DFT results

r2SCAN+rVV10 run on La6As5Se (C2/m) (remark: metallic, and in good metals electrons carry most of the heat) finished: bulk over shear modulus = 1.65, longitudinal sound speed = 4.65 km/s, transverse sound speed = 2.69 km/s, mean sound speed = 2.99 km/s, Debye temperature = 289 K, minimum lattice thermal conductivity = 0.59 W/(m K)
r²SCAN run on hexagonal Bi2NiHf6 (P-62m) (remark: metallic, and in good metals electrons carry most of the heat) finished: bulk over shear modulus = 1.83, longitudinal sound speed = 3.95 km/s, transverse sound speed = 2.22 km/s, mean sound speed = 2.47 km/s, Debye temperature = 265 K, minimum lattice thermal conductivity = 0.61 W/(m K)
r2SCAN+rVV10 run on Ba4RhAuCl2 (P2/m) finished: plasma frequency = 2.55 eV, rms Fermi velocity = 3.70 ×10⁵ m/s, resistivity times mean free path = 29.4 ×10⁻¹⁶ Ω m², lowest plasma frequency = 1.07 eV, highest plasma frequency = 3.05 eV, resistivity times mean free path along best axis = 21.0 ×10⁻¹⁶ Ω m²
r²SCAN run on tetragonal Pd4Ni5 (I4/mmm) finished: mean Bader basin volume (Ni) = 10.8 Å³, mean Bader basin volume (Pd) = 15.0 Å³
r²SCAN run on orthorhombic CuMg4Ca (Pmma) finished: formation energy = -0.09 eV per atom
r²SCAN run on Ti4O (Pmmm) finished: mean Bader charge (Ti) = 0.37 e, mean Bader charge (O) = -1.49 e
r2SCAN+rVV10 run on triclinic C7H9NO6S (P-1) finished: nearest neighbours (H–O) = 1.01 Å, nearest neighbours (H–N) = 1.03 Å, nearest neighbours (C–H) = 1.08 Å, nearest neighbours (C–O) = 1.23 Å, nearest neighbours (C–C) = 1.38 Å, nearest neighbours (O–S) = 1.45 Å
r²SCAN run on hexagonal Cu5As (P-62m) finished: reflectance (450 nm) = 64 %, reflectance (550 nm) = 62 %, reflectance (633 nm) = 65 %, reflectance (650 nm) = 65 %
r²SCAN run on Ni5Rh4 (I4/mmm) finished: mean Bader basin volume (Ni) = 10.7 Å³, mean Bader basin volume (Rh) = 14.2 Å³
r2SCAN+rVV10 run on monoclinic CrBaKS4 (P21/m) finished: mean Bader basin volume (K) = 21.6 Å³, mean Bader basin volume (Ba) = 25.7 Å³, mean Bader basin volume (Cr) = 9.9 Å³, mean Bader basin volume (S) = 32.0 Å³
r²SCAN run on cubic RhZnBa2O6 (Fm-3m) finished: volume = 13.1 Å³ per atom
r²SCAN run on Ba3Ga2Ge4O14 (P321) finished: nearest neighbours (Ga–O) = 1.76 Å, nearest neighbours (Ge–O) = 1.77 Å, nearest neighbours (Ba–O) = 2.67 Å